Calculations on a Ga_N center in titanium nitride TiN in Fm3̄m, cubic with optB86b-vdW on r2SCAN geometries (remark: not checked against measurements) yield a solution energy of Ga relative to bulk Ga and N₂ of 7.34 eV. With DD-PBE0 on r2SCAN geometries, we obtain for an extra Ti atom in hydrogenated amorphous silicon carbonitride (SiCN:H) with 39% H (charge +2, Fermi level at mid-gap, mean over cells' lowest sites) (remark: not checked against measurements; the glass is a bond-switching model; the glass settled further in some cells; this method may prefer other sites) a formation energy with μ_Ti set to the energy of an isolated Ti atom of -2.51 eV. With DFT-r2SCAN, we obtain for fluorine trapped by the vanadium vacancy in vanadium silicide VSi₂ in P6₂22, hexagonal (V vacancy creation plus F insertion beside 3 Si, chemical potentials set by F₂ gas and pure vanadium) (remark: not checked against measurements) a dissolution energy neglecting zero-point vibrations of 2.01 eV and an E_sol (with ZPE) of 2.03 eV. Calculations on O trapped at a vacancy of Ta in Ta2C in P-3m1 (O next to 5 Ta and 1 C, host C displaced off the lattice sites, including the vacancy's formation, O taken from H2O with release of H2, removed Ta referred to the pure element) with r2SCAN+rVV10 on rescaled r2SCAN geometries (remark: not checked against measurements) yield a dissolution energy neglecting zero-point vibrations of 4.20 eV and a solution energy including r2SCAN zero-point energy of 3.98 eV. With RPBE on rescaled r2SCAN geometries, we obtain for the V_Al–S complex in TiAl₃ intermetallic in I4/mmm, tetragonal (energetically preferred Al site, S adjacent to 4 Ti and 8 Al, includes forming the vacancy, sulfur uptake from H₂S giving off H₂, removed atom going to pure aluminum) (remark: not checked against measurements) a dissolution energy neglecting zero-point vibrations of 0.42 eV and a solution energy including r2SCAN zero-point energy of 0.33 eV. Calculations on an additional titanium atom in the amorphous HfO₂ matrix (charge state 0, averaged over the lowest-energy site in each cell) with r2SCAN+rVV10 on r2SCAN geometries (remark: not checked against measurements; a learned potential made the glass; an electronic state is unsure; the glass settled further in some cells) yield a dissolution energy relative to bulk Ti of 0.36 eV and a formation energy with μ_Ti set to the energy of an isolated Ti atom of -4.52 eV. With r2SCAN+rVV10 on r2SCAN geometries, we obtain for an additional germanium atom in the amorphous Si₄O₅N₂ matrix (charge state 0, averaged over the lowest-energy site in each cell) (remark: not checked against measurements; a learned potential made the glass) a dissolution energy relative to bulk Ge of 1.19 eV and a formation energy with μ_Ge set to the energy of an isolated Ge atom of -2.87 eV. Calculations on an added Pt atom in a-SiCN:H (H content 39 at.%) (defect charge -1, EF at mid-gap, mean over cells (lowest-energy site in each)) with r2SCAN+rVV10 on r2SCAN geometries (remark: not checked against measurements; the glass is a bond-switching model) yield a dissolution energy relative to bulk Pt of 1.73 eV and a formation energy with μ_Pt set to the energy of an isolated Pt atom of -4.38 eV. With DFT-r2SCAN, we obtain for an In_C center in hafnium carbide HfC in Fm3̄m, cubic (rich limits from the elemental reference phases or the onset of spontaneous vacancy formation, neglecting secondary compound phases) (remark: not checked against measurements) a solution energy of In under Hf-rich conditions, relative to bulk In of 5.38 eV and a solution energy of In under C-rich conditions, relative to bulk In of 6.83 eV. Calculations on a Li_Si center in niobium silicide NbSi₂ in P6₂22, hexagonal with optB86b-vdW on r2SCAN geometries (remark: not checked against measurements) yield a dissolution energy of Li with elemental bulk Li and Si as reference states of 1.13 eV. Calculations on a Ta_V center in vanadium nitride VN in P6̄m2, hexagonal (rich limits from the elemental reference phases or the onset of spontaneous vacancy formation, neglecting secondary compound phases) with RPBE on r2SCAN geometries (remark: not checked against measurements) yield a solution energy of Ta under V-rich conditions, relative to bulk Ta of 0.44 eV and a solution energy of Ta under N-rich conditions, relative to bulk Ta of -1.50 eV. With optB86b-vdW on r2SCAN geometries, we obtain for a Mnᵢ center in titanium silicide TiSi in Pnma, orthorhombic (remark: not checked against measurements) a dissolution energy of Mn, referenced to bulk Mn of 2.66 eV. With PBEsol on r2SCAN geometries, we obtain for Cr on Ta's site in TaSi2 in P6222 (remark: not checked against measurements) a dissolution energy of Cr with elemental bulk Cr and Ta as reference states of 1.05 eV. With r2SCAN+rVV10 on r2SCAN geometries, we obtain for an additional cobalt atom in the amorphous GeSe matrix (charge state 0, averaged over the lowest-energy site in each cell) (remark: not checked against measurements; a learned potential made the glass; an electronic state is unsure) a dissolution energy relative to bulk Co of -0.20 eV and a formation energy with μ_Co set to the energy of an isolated Co atom of -5.09 eV. Calculations on a Hf_W center in tungsten silicide WSi₂ in I4/mmm, tetragonal (rich limits from the elemental reference phases or the onset of spontaneous vacancy formation, neglecting secondary compound phases) with optB86b-vdW on r2SCAN geometries (remark: not checked against measurements; may not be converged with the cell's size) yield a solution energy of Hf under W-rich conditions, relative to bulk Hf of 0.28 eV and a solution energy of Hf under Si-rich conditions, relative to bulk Hf of -0.64 eV. Calculations on an additional tantalum atom in the amorphous Si₃N₄ matrix (charge state 0, averaged over the lowest-energy site in each cell) with DD-PBE0 on r2SCAN geometries (remark: not checked against measurements; a learned potential made the glass; the guest binds to a flaw of the glass in some cells; charge or spin leaves the guest in some cells) yield a formation energy with μ_Ta set to the energy of an isolated Ta atom of -6.07 eV. With RPBE on r2SCAN geometries, we obtain for vanadium in an interstitial position in hafnium boride HfB₂ in P6/mmm, hexagonal (remark: not checked against measurements; may not be converged with the cell's size; it pushes an atom of B off its site) a dissolution energy of V, referenced to bulk V of 10.47 eV. With PBEsol on r2SCAN geometries, we obtain for a Mo_Ti center in titanium silicide TiSi₂ in Cmcm, orthorhombic (rich limits from the elemental reference phases or the onset of spontaneous vacancy formation, neglecting secondary compound phases) (remark: not checked against measurements) a solution energy of Mo under Ti-rich conditions, relative to bulk Mo of 1.29 eV and a solution energy of Mo under Si-rich conditions, relative to bulk Mo of -0.73 eV. Calculations on a Be_Nb center in niobium carbide NbC in Fm3̄m, cubic with PBEsol on r2SCAN geometries (remark: not checked against measurements; the ideal crystal is unstable in this method) yield a dissolution energy of Be with elemental bulk Be and Nb as reference states of 3.39 eV. With HSE06 on r2SCAN geometries, we obtain for an extra Ti atom in hydrogenated amorphous silicon carbonitride (SiCN:H) with 21% H (charge +4, Fermi level at mid-gap, mean over cells' lowest sites) (remark: not checked against measurements; the glass is a bond-switching model; the guest binds to a flaw of the glass in some cells; the glass settled further in some cells) a formation energy with μ_Ti set to the energy of an isolated Ti atom of -1.16 eV. With optB86b-vdW on r2SCAN geometries, we obtain for a Zn_Nb center in niobium nitride Nb₂N in P3̄1m, trigonal (remark: not checked against measurements) a dissolution energy of Zn with elemental bulk Zn and Nb as reference states of 2.32 eV. With DFT-r2SCAN, we obtain for the V_Si–Ar complex in molybdenum silicide Mo₃Si in Pm3̄n, cubic (12 Mo neighboring Ar, counting the cost of forming the Si vacancy, chemical potentials from gas-phase Ar and elemental Si) (remark: not checked against measurements) a dissolution energy neglecting zero-point vibrations of 10.83 eV and an E_sol (with ZPE) of 10.85 eV. Calculations on interstitial Ca in amorphous SiOCN containing 11% H (defect charge +2, EF at mid-gap, mean over cells (lowest-energy site in each)) with r2SCAN+rVV10 on r2SCAN geometries (remark: not checked against measurements; the glass is a bond-switching model) yield a dissolution energy relative to bulk Ca of -1.54 eV and a formation energy with μ_Ca set to the energy of an isolated Ca atom of -3.77 eV. With DFT-r2SCAN, we obtain for a Ge_Si center in ruthenium silicide RuSi in Pm3̄m, cubic (rich limits from the elemental reference phases or the onset of spontaneous vacancy formation, neglecting secondary compound phases) (remark: not checked against measurements) a solution energy of Ge under Ru-rich conditions, relative to bulk Ge of 0.73 eV and a solution energy of Ge under Si-rich conditions, relative to bulk Ge of 1.00 eV. Calculations on Ir on Os's site in Os in P63/mmc with optB86b-vdW on r2SCAN geometries (remark: not checked against measurements) yield a dissolution energy of Ir, referenced to bulk Ir of -0.03 eV. With DFT-r2SCAN, we obtain for an additional antimony atom in the amorphous Ni₅₀Ta₅₀ matrix (relaxed from the largest voids, site-averaged) (remark: not checked against measurements; a learned potential made the glass) a dissolution energy relative to bulk Sb of 0.69 eV. With DFT-r2SCAN, we obtain for a K_Zr center in zirconium carbide ZrC in Fm3̄m, cubic (remark: not checked against measurements) a dissolution energy of K with elemental bulk K and Zr as reference states of 9.71 eV. Calculations on an extra Be atom in porous OSG (SiCOH) with CH3:Si = 2:3 (charge state 0, averaged over the lowest-energy site in each cell) with r2SCAN+rVV10 on r2SCAN geometries (remark: not checked against measurements; the glass is a bond-switching model) yield a dissolution energy relative to bulk Be of 0.46 eV and a formation energy with μ_Be set to the energy of an isolated Be atom of -3.42 eV. Calculations on interstitial B in CoSi in P213 (most stable site, B next to 3 Si and 4 Co, B taken from B2H6 with release of H2) with PBEsol on rescaled r2SCAN geometries (remark: not checked against measurements) yield a dissolution energy neglecting zero-point vibrations of 2.85 eV and a solution energy including r2SCAN zero-point energy of 2.54 eV. Calculations on a La_Al center in NiAl intermetallic in Pm3̄m, cubic with DFT-r2SCAN (remark: not checked against measurements) yield a dissolution energy of La with elemental bulk La and Al as reference states of 4.21 eV. With PBEsol on r2SCAN geometries, we obtain for Ti interstitial in carbon-doped oxide (SiCOH) with CH3:Si = 2:3 (charge state 0, averaged over the lowest-energy site in each cell) (remark: not checked against measurements; the glass is a bond-switching model; this method may prefer other sites) a dissolution energy relative to bulk Ti of 2.64 eV and a formation energy with μ_Ti set to the energy of an isolated Ti atom of -3.19 eV. With r2SCAN+rVV10 on rescaled r2SCAN geometries, we obtain for an Arᵢ center in zirconium silicide ZrSi₂ in Cmcm, orthorhombic (preferred site, Ar(g) reference state) (remark: not checked against measurements) a dissolution energy neglecting zero-point vibrations of 8.08 eV and a solution energy including r2SCAN zero-point energy of 8.12 eV.